We ran HSE06 on r2SCAN geometries on an In atom (bonded to 5 O; 2.59 Å from the defect) at interstitial H (charge -1; as a hydroxyl; nearest metals Ga at 2.4 Å, In at 2.6 Å, In at 2.7 Å, In at 2.8 Å and In at 3.2 Å) in amorphous In-Ga-Zn oxide (In:Ga:Zn = 4:1:1) (remark: such values missed their lab check, which had only other elements; a learned potential made the glass; metals trap two of the electrons, and in HSE06 such forms are almost never as stable as charge +1; includes a lasting rearrangement of the glass) and found that its ¹¹⁵In NQCC (C_Q) is 298 MHz.

We ran HSE06 on r2SCAN geometries on an In atom (bonded to 6 O; 3.87 Å from the defect) at interstitial H (charge +1; as a hydroxyl; nearest metals Ga at 2.5 Å, Zn at 2.6 Å, Zn at 2.7 Å, In at 2.7 Å and Zn at 3.1 Å) in non-crystalline InGaZnO₄ (remark: such values missed their lab check, which had only other elements; a learned potential made the glass) and found that its ¹¹⁵In NQCC (C_Q) is -184 MHz.

When an In atom (bonded to 6 O; 3.86 Å from the defect) at interstitial H (charge +1; as a hydroxyl; nearest metals Ga at 2.4 Å, Ga at 2.4 Å, In at 2.9 Å, In at 3.1 Å and Ga at 3.1 Å) in In-Ga-Zn oxide (amorphous, 2:2:1 metal atomic ratio) is calculated with DFT (r2SCAN) (remark: such values missed their lab check, which had only other elements; a learned potential made the glass), the ¹¹⁵In NQCC (C_Q) is 126 MHz and the EFG tensor asymmetry is 0.89.

We ran DFT (r2SCAN) on an In atom (bonded to 6 O; 3.08 Å from the defect) at interstitial H (charge +1; as a hydroxyl; nearest metals Zn at 2.4 Å, In at 2.5 Å, Zn at 2.6 Å, In at 2.7 Å and Ga at 3.0 Å) in In-Ga-Zn oxide (amorphous, 4:2:3 metal atomic ratio) (remark: such values missed their lab check, which had only other elements; a learned potential made the glass) and found that its ¹¹⁵In NQCC (C_Q) is -223 MHz and its EFG tensor asymmetry is 0.70.

We ran LAK on r2SCAN geometries on an In atom (bonded to 5 O; to 4 O without the defect; 3.37 Å from the defect) at an O vacancy (charge +2; the missing O was bonded to 3 In and 1 Zn; nearest metals In at 2.4 Å, Zn at 2.5 Å, In at 2.6 Å, In at 2.6 Å and In at 3.4 Å) in In-Ga-Zn oxide (amorphous, 2:1:1 metal atomic ratio) (remark: such values missed their lab check, which had only other elements; a learned potential made the glass; the sign means little, as η is near 1) and found that its ¹¹⁵In NQCC (C_Q) is -309 MHz.

We ran LAK on r2SCAN geometries on an In atom (bonded to 5 O at 2.07 to 2.27 Å) in a-InGaO (In:Ga = 3:1) (defect-free, melt-quenched sample 2) (remark: such values missed their lab check, which had only other elements; a learned potential made the glass) and found that its ¹¹⁵In NQCC (C_Q) is -161 MHz.

When an In atom (bonded to 6 O; 3.07 Å from the defect) at interstitial H (charge -1; as a hydroxyl; nearest metals Zn at 2.2 Å, In at 2.6 Å, Zn at 2.9 Å, In at 3.1 Å and In at 3.1 Å) in amorphous In-Zn oxide (In:Zn = 2:1) is calculated with DFT (r2SCAN) (remark: such values missed their lab check, which had only other elements; a learned potential made the glass; the structure isn't a minimum in HSE06; it may ionize in a larger cell; metals trap two of the electrons, and in HSE06 such forms are almost never as stable as charge +1; includes a lasting rearrangement of the glass), the ¹¹⁵In NQCC (C_Q) is -126 MHz and the EFG tensor asymmetry is 0.60.

We ran DFT (r2SCAN) on an In atom (bonded to 6 O; to 5 O without the defect; 3.86 Å from the defect) at interstitial H (charge -1; as a hydroxyl; nearest metals In at 2.4 Å, In at 2.5 Å, In at 2.6 Å, In at 2.8 Å and In at 3.1 Å) in amorphous In2O3 (remark: such values missed their lab check, which had only other elements; a learned potential made the glass; the structure isn't a minimum in HSE06; metals trap two of the electrons, and in HSE06 such forms are almost never as stable as charge +1; includes a lasting rearrangement of the glass; the sign means little, as η is near 1) and found that its ¹¹⁵In NQCC (C_Q) is 174 MHz and its EFG tensor asymmetry is 0.96.

We ran LAK on r2SCAN geometries on an In atom (bonded to 4 O; to 5 O without the defect; 1.87 Å from the defect) at an O vacancy (charge 0; the missing O was bonded to 4 In; nearest metals In at 1.7 Å, In at 1.9 Å, In at 2.1 Å, In at 2.6 Å and Zn at 3.2 Å) in In-Ga-Zn oxide (amorphous, 5:1:3 metal atomic ratio) (remark: such values missed their lab check, which had only other elements; a learned potential made the glass; it may ionize in a larger cell) and found that its ¹¹⁵In NQCC (C_Q) is 313 MHz.

We ran DFT (r2SCAN) on an In atom (with a share of the trapped electrons; neighbours O at 2.19, 2.20, 2.27, 2.40 and 2.57 Å; nearest metal In at 2.99 Å; 1.76 Å from the defect) at an O vacancy (charge 0; the missing O was bonded to 4 In; nearest metals In at 1.8 Å, In at 2.0 Å, In at 2.8 Å, In at 2.8 Å and In at 3.7 Å) in a-InZnO (In:Zn = 5:1) (remark: such values missed their lab check, which had only other elements; a learned potential made the glass; the structure isn't a minimum in HSE06; it may ionize in a larger cell; includes a lasting rearrangement of the glass) and found that its ¹¹⁵In NQCC (C_Q) is 196 MHz and its EFG tensor asymmetry is 0.65.

When an In atom (bonded to 6 O at 2.18 to 2.38 Å) in a-InZnO (In:Zn = 1:2) (defect-free, melt-quenched sample 1) is calculated with r2SCAN with semicore states (remark: such values missed their lab check, which had only other elements; a learned potential made the glass), the ¹¹⁵In NQCC (C_Q) is 98 MHz.

We ran HSE06 on r2SCAN geometries on an In atom (bonded to 6 O at 2.11 to 2.32 Å) in In-Ga-Zn oxide (amorphous, 3:2:1 metal atomic ratio) (defect-free, melt-quenched sample 2) (remark: such values missed their lab check, which had only other elements; a learned potential made the glass) and found that its ¹¹⁵In NQCC (C_Q) is 222 MHz.

When an In atom (bonded to 6 O; 2.70 Å from the defect) at an O vacancy (charge +2; the missing O was bonded to 2 In and 2 Zn; nearest metals Zn at 2.3 Å, In at 2.5 Å, In at 2.7 Å, Zn at 3.1 Å and Zn at 3.2 Å) in a-InZnO (In:Zn = 1:1) is calculated with LAK on r2SCAN geometries (remark: such values missed their lab check, which had only other elements; a learned potential made the glass), the ¹¹⁵In NQCC (C_Q) is 228 MHz.

When an In atom (bonded to 5 O; 3.73 Å from the defect) at an O vacancy holding one H (charge -1; as H on metal; the missing O was bonded to 4 In; nearest metals In at 1.7 Å, In at 1.9 Å, In at 2.2 Å, In at 3.1 Å and In at 3.7 Å) in In-Ga-Zn oxide (amorphous, 10:1:1 metal atomic ratio) is calculated with LAK on r2SCAN geometries (remark: such values missed their lab check, which had only other elements; a learned potential made the glass; it may ionize in a larger cell; metals trap two of the electrons, and in HSE06 such forms are almost never as stable as charge +1), the ¹¹⁵In NQCC (C_Q) is -98 MHz.

When an In atom (neighbours O at 2.12, 2.15, 2.16, 2.24, 2.29 and 2.32 Å; nearest metal Ga at 3.02 Å; 2.46 Å from the defect) at interstitial H (charge +1; as a hydroxyl; nearest metals Zn at 2.4 Å, In at 2.5 Å, In at 2.8 Å, Ga at 2.9 Å and Zn at 2.9 Å) in In-Ga-Zn oxide (amorphous, 1:3:2 metal atomic ratio) is calculated with DFT (r2SCAN) (remark: such values missed their lab check, which had only other elements; a learned potential made the glass), the ¹¹⁵In NQCC (C_Q) is 177 MHz and the EFG tensor asymmetry is 0.85.